First-principles data

r²SCAN predicts that La2Ni3ZnAs4 (P-4m2, no. 115) has a lanthanum 5d density of states at the Fermi energy per eV per lanthanum atom of 0.23, a lanthanum 4f density of states at the Fermi energy per eV per lanthanum atom of 0.11, a nickel 3d density of states at the Fermi energy per eV per nickel atom of 0.57, a zinc 3d density of states at the Fermi energy per eV per zinc atom of 0.011, an arsenic 4s density of states at the Fermi energy per eV per arsenic atom of 0.037 and an arsenic 4p density of states at the Fermi energy per eV per arsenic atom of 0.28. r²SCAN gives ZrCoRhSn (F-43m) a magnetization M of 0.5 μB per atom. r²SCAN+rVV10 gives C12H6O2S2 (P21/c) an elastic modulus c44 of 7.2 GPa, an elastic modulus c55 of 13.6 GPa, an elastic modulus c66 of 2.1 GPa, an elastic modulus c15 of 8.3 GPa, an elastic modulus c25 of -1.8 GPa and an elastic modulus c35 of 1.0 GPa. Experiment gives SnS2 (P-3m1) a formation enthalpy of -167 kJ/mol (298 K). r²SCAN+rVV10 gives SnS2 (stannic sulfide) (P63/mmc, no. 194) an E_form of -0.5 eV atom⁻¹. r²SCAN predicts that Rh4IrZn5 (P4/mmm, no. 123) has an E_form of -0.4 eV atom⁻¹. r²SCAN+rVV10 gives KNaCeBr6 (P42nm) an average Bader charge of K of 0.85 e, an average Bader charge of Na of 0.88 e, an average Bader charge of Ce of 2.07 e and an average Bader charge of Br of -0.63 e. r²SCAN predicts that SrPtGe2 (Cmcm) has an interband ε2 at 0.5 eV of 52, an interband ε2 at 0.75 eV of 27, an interband ε2 at 1 eV of 22, an interband ε2 at 1.25 eV of 17, an interband ε2 at 1.5 eV of 14 and an interband ε2 at 2 eV of 12. r²SCAN gives ordered SrIn0.5Ga3.5 (P-4m2, no. 115) a shortest Ga–Ga distance of 2.50 Å, a minimum In–Ga interatomic distance of 2.72 Å and a minimum Sr–Ga interatomic distance of 3.41 Å.